First-principles data

Q: What does ωB97M-V/SMD//B3LYP-D4 give for AlF2(H2O)-OAl(OH)2(H2O) (solvent: water) (initial state, bond at the dash not yet attacked)?
A: The Al-O Wiberg bond order (bond to the leaving group) is 0.43, the intrinsic atomic orbital charge on the central Al is 1.68 e, the intrinsic atomic orbital charge on the leaving O is -0.90 e, the HOMO energy is -11.103 eV and the LUMO energy (may be a diffuse state) is 0.405 eV.